First-principles data

We ran r2SCAN+D3(BJ) on CuAgHgI4 [I-4] (remark: doubtful) and found that its static εr is 8.8.
When Na2HgSiS2Se2 [Fmm2] is calculated with DFT (PBEsol) (remark: doubtful), the static εr is 10.5.
When yttrium selenide fluoride [Pnma] is calculated with DFT (PBEsol), the static εr is 13.1.
We ran DFT (PBEsol) on MgCdZn2SeS3 [Cm] and found that its static εr is 8.9.
When Na2CaSiSe4 [I-42m] is calculated with DFT (PBEsol), the static εr is 14.1.
We ran DFT (r2SCAN) on HfSn3O8 [P-4m2] (-1.5% uniaxial strain along [001]) and found that its static εr is 9.6.
When KLaIn2Br6 [R3] (at the lattice parameters of KYIn2Br6) is calculated with DFT (r2SCAN), the static εr is 11.8.
When Na6Ga2As3P [Cm] (at the lattice parameters of Na6Al2As3P) is calculated with DFT (r2SCAN), the static εr is 17.0.
When unstrained CdSe (P63mc) is measured, the static permittivity is 9.7 (low frequency). We ran DFT (r2SCAN) on hexagonal cadmium(II) selenide (uniaxial strain ∥ [11-20]: -1.5%) (remark: doubtful) and found that its static εr is 9.8.
Experimentally, unstrained Si3N4 (β, P63/m) has a static permittivity of 7.9 (ceramic, 298 K). We ran DFT (PBEsol) on β-trisilicon tetranitride [P63/m] (shear strain of +2.25% between the [0001] and [1-100] directions) and found that its static εr is 8.3.
When Ba2ZnH6 [P-3m1] (+2.4% (0001) biaxial strain) is calculated with PBEsol+D3(BJ), the static εr is 15.7.
We ran DFT (PBEsol) on Ag2InBS4 [I-4] (+2% (001) biaxial strain) (remark: doubtful) and found that its static εr is 11.3.
Measurements on Ta2O5 (amorphous) find a static permittivity of 25. When B-ditantalum pentoxide [C2/c] is calculated with DFT (PBEsol), the static εr is 32.5.
When Ge3N4 (amorphous) is measured, the static permittivity is 8 (film, vapor deposited, average over growth temperatures). When beta-trigermanium tetranitride [P63/m] ((10-10)-plane biaxial strain: -3%, cell clamped out of plane) is calculated with DFT (r2SCAN), the static εr is 9.5.
We ran DFT (r2SCAN) on Li2NaTaS4 [P-42m] and found that its static εr is 3.6.
When Zn3InAlSeS5 [R3] is calculated with DFT (PBEsol), the static εr is 9.4.
When InAl4Sb5 [I-4m2] (-0.8% (001) biaxial strain) is calculated with DFT (PBEsol) (remark: doubtful), the static εr is 14.2.
We ran DFT (PBEsol) on zinc carbodiimide [I-42d] (-1.5% uniaxial deformation along [110], cell otherwise fixed) and found that its static εr is 6.9.
We ran DFT (PBEsol) on Zn2Sn2GeO8 [C2] and found that its static εr is 12.7.
We ran r2SCAN+D3(BJ) on Be4Se3S [Amm2] and found that its static εr is 7.2.
When Cs2NaAlH6 [Fm-3m] is calculated with DFT (r2SCAN), the static εr is 9.0.
When Na2Hf2O5 [C2/m] (+1.5% uniaxial deformation along [100], cell otherwise fixed) is calculated with DFT (r2SCAN), the static εr is 9.8.
When PbB2GeO6 [R-3] is calculated with DFT (PBEsol), the static εr is 16.3.
We ran DFT (PBEsol) on LuCuO2 [P63/mmc] and found that its static εr is 11.1.